{"compound": "the reaction Rh(C2H4)(acac)* → Rh(acac)* + C2H4* on Rh(111)", "system": "acac: acetylacetonate", "method": "optB88-vdW//rev-vdW-DF2", "remark": "this method puts whole depositions too far uphill", "surface reaction energy ΔE, each adsorbate in its own cell [eV]": 0.16}
{"compound": "elementary step CH2OH* + * → HCHO* + H* on RuAl(100) with Al termination", "method": "rev-vdW-DF2", "remark": "not checked against measurements", "surface reaction energy ΔE, each adsorbate in its own cell [eV]": -0.28}
{"compound": "reaction Ti(cyclo[CCHCHCHCH])(Cp)* → Ti(Cp)* + cyclo[CCHCHCHCH]* on Al-terminated Al3Ti(110)", "method": "RPBE//rev-vdW-DF2", "remark": "this method puts whole depositions too far uphill", "surface reaction energy ΔE, each adsorbate in its own cell [eV]": 0.13}
{"compound": "surface reaction Zn(C2H5)(ads) + H(ads) → Zn(ads) + C2H6(ads) on Cu(111)", "method": "RPBE//rev-vdW-DF2", "remark": "this method puts whole depositions too far uphill", "surface reaction energy ΔE, each adsorbate in its own cell [eV]": -0.25}